When the (10-10) surface of delta-AuSn (space group P63/mmc) (15.0 Å film) is calculated with DFT (r2SCAN) (remark: doubtful: it includes the strain energy of another functional's geometry), the E_surf is 0.62 J m⁻².
We ran SevenNet-0 (machine-learned potential) on the (11-20) face of ZnGaInO4 (space group R3m) (6.6 Å thick layer) and found that its E_surf is 0.89 J m⁻².
When the (001) face of rock-salt LuN (7.1 Å thick layer) is calculated with WC (remark: doubtful: it includes the strain energy of another functional's geometry), the E_surf is 1.34 J m⁻².
We ran optB86b-vdW on the (11-20) face of AlTlPAs (space group P3m1) (4.1 Å thick layer) (remark: doubtful: it includes the strain energy of another functional's geometry) and found that its E_surf is 0.51 J m⁻².
We ran WC on the (11-20) face of InAg (space group P-6m2) (6.5 Å thick layer) (remark: doubtful: it includes the strain energy of another functional's geometry) and found that its E_surf is 0.73 J m⁻².
When the (10-10) face of Sn2CGe (space group P63mc) (6.8 Å thick layer) is calculated with DFT (PBEsol), the E_surf is 0.65 J m⁻².
When the (110) face of C49 HfSi2 (space group Cmcm) (7.1 Å thick layer) is calculated with PET-OMAD-S (machine-learned potential), the E_surf is 2.01 J m⁻².
We ran DFT (PBE) on the (11-20) surface of Ga5P2As3 (space group R3m) (4.0 Å film) and found that its E_surf is 0.47 J m⁻².
When the (11-20) face of ordered Sc0.5Al0.5N (space group P3m1) (5.0 Å thick layer) is calculated with DFT (PBE), the E_surf is 1.54 J m⁻².
We ran DFT-LDA on the (001) face of HgGa (space group P213) (8.6 Å thick layer) (remark: doubtful: it includes the strain energy of another functional's geometry) and found that its E_surf is 0.32 J m⁻².
We ran MACE-MPA-0 (machine-learned potential) on the (010) surface of NiSi (space group Pmmn) (11.4 Å film) (remark: doubtful) and found that its E_surf is 1.66 J m⁻².
When the (001) face of BiSb (space group P2/c) (6.4 Å thick layer) is calculated with DFT (PBEsol), the E_surf is 0.28 J m⁻².
When the (11-20) face of ordered Ga0.5Al0.5Sb0.75As0.25 (space group R3m) (4.3 Å thick layer) is calculated with r2SCAN+D4 (remark: doubtful: it includes the strain energy of another functional's geometry), the E_surf is 0.56 J m⁻².
When the (111) face of antifluorite Be2B (space group Fm-3m) (13.2 Å thick layer) is calculated with RPBE (remark: doubtful: it includes the strain energy of another functional's geometry), the E_surf is 2.22 J m⁻².
When the (11-20) surface of KMo2AgC2 (space group P-6m2) (7.8 Å film) is calculated with PET-OMat-S (machine-learned potential), the E_surf is 0.99 J m⁻².
When the (10-10) face of Hf2S (space group P63/mmc) (11.7 Å thick layer) is calculated with PET-OMAD-S (machine-learned potential), the E_surf is 1.97 J m⁻².